Calculations on C on Si's site near the interface of SiO2 on the polar faces of 4H-SiC (model 3) (1.7 Å into the amorphous SiO2 from interface 1, the Si face, (0001), of 4H-SiC against SiO2, at a site bonded to 4 O) with HSE06 (remark: one site in one model; this method missed its lab check) yield a Fermi contact term of the C-13 hyperfine interaction on the highest-spin-density atom, charge state -1 of 573.7 MHz.